DFT results

In experiments on BaCrO4 (Pnma), the formation enthalpy is -1428 kJ/mol (298 K). We ran DFT-r2SCAN on BaCrO4 (Cmcm) and found that its enthalpy of formation is -2.49 eV/atom. We ran DFT-PBEsol on PdAgZn2 (1 1 0) (P4/mmm, tetragonal) (8.0 Å thick film) and found that its vacuum work function is 4.56 eV. We ran DFT-r2SCAN on the Au_Sn defect in PbSn2HgTe4 (Pmmm, orthorhombic) (1 in every 8 substituted) and found that its DOS near EF (about ±0.4 eV) is 0.309 states/eV per atom. We ran DFT-r2SCAN on MgZr3N (Pm-3m, cubic) and found that its DOS near EF (about ±0.4 eV) is 0.533 states/eV per atom. When the Cd_Zn defect in CaZnF5 (C2/c, monoclinic) (1 in every 4 substituted) is calculated with N12 (remark: doubtful: it includes the strain energy of another functional's geometry), the ΔE_sub is 0.80 eV. When TiTaW (11-20) (P3m1, trigonal) (9.0 Å thick film) is calculated with r2SCAN+D3(BJ), the vacuum work function is 4.76 eV. We ran DFT-PBEsol on Pt2AuGa2 (P4/mbm, tetragonal) and found that its bulk elastic modulus is 187 GPa. We ran DFT-r2SCAN on Rh2Co8Pt (C2/m, monoclinic) and found that its DOS near EF (about ±0.4 eV) is 0.830 states/eV per atom, its spin polarization ratio near the Fermi energy is -67.15 % and its largest on-site spin moment is 2.071 μ_B. When LaUAs2 (P4/mmm, tetragonal) is calculated with HISS (remark: doubtful: the cells may be in different spin or electronic states, so their differences needn't come from the stated change), the net magnetization is 0.51 μB/atom. We ran HISS on the (010) surface of ScZr2Au6 (C2/m) (23.0 Å film) and found that its DOS near EF (about ±0.2 eV) is 0.330 states/eV per atom. We ran mBEEF on a (311)-oriented slab of gold dialuminide (thickness ≈ 13 Å, Ga substituted for the outermost Al) and found that its DOS near EF (about ±0.2 eV) is 0.427 states/eV per atom. When monoclinic wolframite-type cupric tungstate (0 0 1) (P2/c, monoclinic) (5.0 Å thick film) is calculated with DFT-PBEsol (remark: not the ground state), the largest on-site spin moment is 0.583 μ_B. We ran DFT-r2SCAN on a neutral S vacancy in Sc2MnS4 (Fd-3m) (28-atom cell) (remark: not the ground state) and found that its mean outward relaxation of the nearest neighbours around the defect is 0.686 Å and its displacement d_max of the most displaced host atom is 1.777 Å. We ran WC on the V_Te^{0} defect (site 2 of 2) in ordered ZnSe0.25Te0.75 (Pmm2, orthorhombic) (32-atom supercell, referenced to the pure elements) (remark: doubtful: it includes the strain energy of another functional's geometry) and found that its E_f is 3.18 eV. We ran DFT-r2SCAN on the (11-20) surface of Y3PdAg2 (P-3m1) (5.0 Å film) and found that its nearest-neighbor distance averaged over all atoms is 2.838 Å, its film thickness measured between the outermost atomic centers is 2.596 Å and its shortest interatomic distance d_min is 2.762 Å. We ran DFT-r2SCAN on the H_i^{0} defect in MgCu2O4 (I4_1/amd, tetragonal) (28-atom host supercell) (remark: doubtful: the moment doesn't fit the electron count, so bands are partly filled on this k-mesh) and found that its total magnetic moment per cell is 0.725 μ_B and its largest on-site spin moment is 0.300 μ_B.